DFT results

When SF6/Ni(111), clean surface (coverage 1.20 per nm², intact) is calculated with r2SCAN+rVV10 (remark: at best metastable, as a reacted form is lower in r2SCAN+rVV10), the Bader net charge on the adsorbed molecule or its fragments is -0.06 e, the work function change upon adsorption is -0.20 eV and the absolute net spin population of the adsorbate from Hirshfeld analysis is 0.00 Bohr magnetons.
We ran r2SCAN+rVV10 on O3 adsorbed on the unterminated zinc blende ZnS(110) surface (coverage 0.82 per nm², intact) (remark: at best metastable, as a reacted form is lower in r2SCAN+rVV10) and found that its Bader net charge on the adsorbed molecule or its fragments is -0.38 e and its ΔE_vac on adsorption is 0.04 eV.
We ran rev-vdW-DF2 on Mo((CH3)3CN)2(N(CH3)2)2 adsorbed on Mo(321) precovered with 3.0 N(CH3)2 per nm² (1.67 nm² cell) (remark: the program warned about an electronic state; an adsorbed state may be short-lived) and found that its net adsorbate charge (Bader partitioning of the electron density) is 0.00 e, its adsorption-induced work function change is -0.09 eV and its maximum harmonic vibrational wavenumber of the adsorbate is 3033 cm^-1.
When SiH2CH3 adsorbed on Ni/Si-terminated NiSi(111) precovered with 1.9 dmap per nm² (1.54 nm² cell, dmap: 1-dimethylamino-2-propoxide) is calculated with rev-vdW-DF2 (remark: the layer has a lower arrangement that the search missed), the net adsorbate charge (Bader partitioning of the electron density) is -0.08 e, the adsorption-induced work function change is 0.59 eV and the maximum harmonic vibrational wavenumber of the adsorbate is 3008 cm^-1.
We ran rev-vdW-DF2 on I atom adsorbed on the mixed Al/Ni-terminated NiAl(110) surface with 7.5 I/nm² preadsorbed (0.94 nm² cell) (remark: the layer rearranges into a higher form than its reference, and a lower one may exist) and found that its net adsorbate charge (Bader partitioning of the electron density) is -0.30 e, its adsorption-induced work function change is 0.61 eV and its maximum harmonic vibrational wavenumber of the adsorbate is 135 cm^-1.
When (CH3)3CNH2 adsorbed on the Ir(111) surface precovered with 2.9 × 10^14 PF3/cm² (1.03 nm² cell) is calculated with rev-vdW-DF2, the net adsorbate charge (Bader partitioning of the electron density) is 0.26 e, the adsorption-induced work function change is -0.91 eV and the maximum harmonic vibrational wavenumber of the adsorbate is 3325 cm^-1.
When PH3 adsorbed on α-cristobalite SiO2(101) with 4.9 NH2 per nm² (coverage 0.61 per nm², intact) is calculated with r2SCAN+rVV10 (remark: the surface is metastable, as it has a lower form), the Bader net charge on the adsorbed molecule or its fragments is 0.02 e and the ΔE_vac on adsorption is 0.09 eV.
When CH3CH2CH2C(ads) on CoSi2(110) with Co/Si termination is calculated with rev-vdW-DF2, the net adsorbate charge (Bader partitioning of the electron density) is -1.52 e, the adsorbate-induced work function change, one adsorbate per 1.21 nm² is -0.40 eV and the maximum harmonic vibrational wavenumber of the adsorbate is 3014 cm^-1.
When adsorbed MoI4 on tetragonal MoSi2(112) (Si termination, 7.3 H/nm² preadsorbed) (1.24 nm² cell) is calculated with rev-vdW-DF2 (remark: the surface itself rearranges; the layer rearranges into a higher form than its reference, and a lower one may exist; it may split as it lands), the net adsorbate charge (Bader partitioning of the electron density) is -0.74 e, the adsorption-induced work function change is 0.09 eV and the maximum harmonic vibrational wavenumber of the adsorbate is 208 cm^-1.
When Cl2 adsorbed on Si(111)-(1×1)-Cl with monolayer Cl termination of the top Si atoms (coverage 0.87 per nm², intact) is calculated with r2SCAN+rVV10, the Bader net charge on the adsorbed molecule or its fragments is 0.00 e and the ΔE_vac on adsorption is 0.01 eV.
When C2H5 on Rh(111) with 1.3 hfac nm⁻² preadsorbed (1.57 nm² cell, hfac: hexafluoroacetylacetonate) is calculated with rev-vdW-DF2, the net adsorbate charge (Bader partitioning of the electron density) is -0.01 e, the adsorption-induced work function change is -0.20 eV and the maximum harmonic vibrational wavenumber of the adsorbate is 2983 cm^-1.
When SiI2CH3 adsorbed on Si/Ti-terminated C54-TiSi2(131) (axes a < b < c) is calculated with rev-vdW-DF2 (remark: some starts fell apart, so it may be short-lived), the net adsorbate charge (Bader partitioning of the electron density) is -0.69 e, the adsorbate-induced work function change, one adsorbate per 1.11 nm² is 0.05 eV and the maximum harmonic vibrational wavenumber of the adsorbate is 3041 cm^-1.
We ran rev-vdW-DF2 on CH2CH2OH adsorbed on the Ru(0001) surface precovered with 9.8 × 10^14 O atoms/cm² (1.02 nm² cell) and found that its net adsorbate charge (Bader partitioning of the electron density) is -0.06 e, its adsorption-induced work function change is -0.84 eV and its maximum harmonic vibrational wavenumber of the adsorbate is 3561 cm^-1.
We ran r2SCAN+rVV10 on hexafluoroacetylacetone (enol) adsorbed on bare Pt(111) (coverage 0.94 per nm², intact) and found that its Bader net charge on the adsorbed molecule or its fragments is -0.41 e and its work function change upon adsorption is 0.01 eV.
We ran rev-vdW-DF2 on AlH(CH3) adsorbed on Al/Sc-terminated Al3Sc(111) precovered with 2.5 (MeCp) per nm² (2.03 nm² cell) (remark: the surface itself rearranges; may include a further rebuilding of the surface) and found that its net adsorbate charge (Bader partitioning of the electron density) is -0.26 e, its adsorption-induced work function change is 0.06 eV and its maximum harmonic vibrational wavenumber of the adsorbate is 3025 cm^-1.
When MoF6 on hydroxylated monoclinic HfO2(001) with 7.6 bridging OH per nm² (coverage 0.95 per nm², intact) is calculated with r2SCAN+rVV10 (remark: at best metastable, as a reacted form is lower in r2SCAN+rVV10), the Bader net charge on the adsorbed molecule or its fragments is -0.47 e and the ΔE_vac on adsorption is 0.97 eV.